DFT results

TiTaCo2Al4 (P4mm, No. 99), Zn substituting for Al (Zn(Al)) (next to 4 Co and 4 Ti), Zn doping level: 25%
functional: LDA
density of states N(E) averaged over approximately EF ± 0.4 eV: 0.717 states/eV per atom

CaZrCu2 (P4/mmm), Ta substituting for Zr, 1 in 8
functional: BEEF-vdW
density of states N(E) averaged over approximately EF ± 0.4 eV: 0.814 states/eV per atom

La8IrPt5 (I-4, No. 82)
functional: HISS
density of states N(E) averaged over approximately EF ± 0.4 eV: 0.680 states/eV per atom

ordered W1.5Mo0.5CuAl5 (P4/mmm, No. 123), neutral C interstitial (C(i)), periodic cell with 32 atoms
functional: HSE06
density of states N(E) averaged over approximately EF ± 0.4 eV: 0.158 states/eV per atom

Y3Zn2Al3 (Cmcm, No. 63), neutral Al antisite on the Y site (Al(Y)) (next to 5 Al, 6 Y and 4 Zn), periodic cell with 48 atoms
functional: r2SCAN+D3(BJ)-ATM
density of states N(E) averaged over approximately EF ± 0.4 eV: 0.563 states/eV per atom

Nb2PdS6 (C2/m)
functional: rVV10
density of states N(E) averaged over approximately EF ± 0.4 eV: 0.176 states/eV per atom
Voigt–Reuss–Hill shear modulus: 23.96 GPa
Hill Young's modulus EH: 61.43 GPa
Poisson's ratio (Voigt–Reuss–Hill average): 0.282

ScNbPd6 (P4/mmm, No. 123), neutral Nb vacancy (V(Nb)), periodic cell with 32 atoms
functional: PBEsol
density of states N(E) averaged over approximately EF ± 0.4 eV: 0.542 states/eV per atom

Ta5Ti3C8 (C2/m, No. 12), neutral C vacancy (V(C)) (site 2 of 3), periodic cell with 32 atoms
functional: r2SCAN
density of states N(E) averaged over approximately EF ± 0.4 eV: 0.291 states/eV per atom

TiNi3Zn2 (P-3m1), Cu substituting for Zn (site 1 of 3), 1 in 12
functional: PBEsol
density of states N(E) averaged over approximately EF ± 0.4 eV: 0.687 states/eV per atom

Ca2PtGe2 (C2/m), Sb substituting for Ge (4-fold site), 1 in 12
functional: HSE06
density of states N(E) averaged over approximately EF ± 0.4 eV: 0.305 states/eV per atom

Pt3SO3 (R-3c, No. 167)
functional: PBEsol
remark: doubtful
density of states N(E) averaged over approximately EF ± 0.4 eV: 0.860 states/eV per atom

Hf5Ge3 (P63/mcm, No. 193), La substituting for Hf (La(Hf)) (8-fold site), 1 out of 20
functional: r2SCAN+D3(BJ)-ATM+SOC
density of states N(E) averaged over approximately EF ± 0.4 eV: 0.502 states/eV per atom

BaLaMn2S5 (P4/mmm, No. 123)
functional: PBEsol
remark: not the ground state
density of states N(E) averaged over approximately EF ± 0.4 eV: 0.350 states/eV per atom
spin polarization around the Fermi energy: -10.03 %
highest spin magnetic moment among all atomic sites: 3.633 μB

BaAu2GaAl (Cmme, No. 67), Pt substituting for Au (Pt(Au)) (5-fold site), 1 out of 12
functional: optB88-vdW
density of states N(E) averaged over approximately EF ± 0.4 eV: 0.561 states/eV per atom

TaV3Mo4 (Pmmm)
functional: OFR2
density of states N(E) averaged over approximately EF ± 0.4 eV: 0.853 states/eV per atom

YAlSi2 (P-3m1), neutral Si vacancy (3-fold site), 32-atom cell
functional: r2SCAN
remark: doubtful
density of states N(E) averaged over approximately EF ± 0.4 eV: 0.228 states/eV per atom